First-principles data

| crystal | system | method | remark | C_Q(¹¹⁵In) [MHz] |
|---|---|---|---|---|
| amorphous InGaZnO4 of low density (4.75 g/cm³) | In atom (bonded to 6 O; 3.67 Å from the defect) at interstitial H (charge +1; as a hydroxyl; nearest metals Zn at 2.4 Å, Zn at 2.4 Å, Ga at 2.7 Å, In at 2.9 Å and Zn at 3.4 Å) | LAK on r2SCAN geometries | such values missed their lab check, which had only other elements; a learned potential made the glass | -250 |
| amorphous In-Ga oxide (In:Ga = 1:1) | In atom (bonded to 6 O; 2.85 Å from the defect) at interstitial H (charge +1; as a hydroxyl; nearest metals In at 2.7 Å, Ga at 2.7 Å, In at 2.7 Å, Ga at 2.8 Å and In at 2.9 Å) | HSE06 on r2SCAN geometries | such values missed their lab check, which had only other elements; a learned potential made the glass; includes a lasting rearrangement of the glass | 208 |
| amorphous 4:1:1 indium-gallium-zinc oxide | In atom (bonded to 4 O; 1.74 Å from the defect) at an O vacancy holding one H (charge -1; as H on metal; the missing O was bonded to 4 In; nearest metals Ga at 1.7 Å, In at 1.7 Å, In at 1.8 Å, In at 3.2 Å and Zn at 3.6 Å) | HSE06 on r2SCAN geometries | such values missed their lab check, which had only other elements; a learned potential made the glass; it may ionize in a larger cell; metals trap two of the electrons, and in HSE06 such forms are almost never as stable as charge +1 | -148 |
| amorphous oxide of In and Ga in the atomic ratio 3:1 | In atom (bonded to 4 O; 3.44 Å from the defect) at an O vacancy holding one H (charge +1; as H on metal; the missing O was bonded to 3 In and 1 Ga; nearest metals Ga at 1.8 Å, In at 2.3 Å, In at 2.4 Å, In at 2.8 Å and In at 3.7 Å) | LAK on r2SCAN geometries | such values missed their lab check, which had only other elements; a learned potential made the glass | -270 |